First-principles data

1. tetragonal TiSiAs (P4/nmm): r2SCAN E_f -0.66 eV atom⁻¹
2. Er5Ga3 (P63/mcm): r2SCAN E_f -0.58 eV atom⁻¹
3. triclinic KAg₂SbS₃ (P-1): r2SCAN E_f -0.55 eV atom⁻¹
4. monoclinic Ti₂I₃Br₃ (Pm): r²SCAN+U+rVV10 E_f -1.16 eV atom⁻¹
5. rhombohedral Y₈IrGe₃Te₄ (R-3m): r²SCAN+rVV10 E_f -1.34 eV atom⁻¹
6. Sm2HfS5 (Pnma): r2SCAN E_f -2.20 eV atom⁻¹
7. monoclinic Rb₃CePu₂Se₆ (C2/m): r²SCAN+rVV10 E_f -1.89 eV atom⁻¹
8. orthorhombic Ca₈MgGa₂ (Immm): r2SCAN E_f -0.17 eV atom⁻¹
9. orthorhombic BaCaPdSi₃ (Fmmm): r2SCAN E_f -0.64 eV atom⁻¹
10. cubic V₂WMo (F-43m): r2SCAN E_f -0.09 eV atom⁻¹
11. FrUBr6 (R-3m): r²SCAN+U E_f -1.59 eV atom⁻¹
12. orthorhombic Y₂MgCu₂ (Immm): r2SCAN E_f -0.20 eV atom⁻¹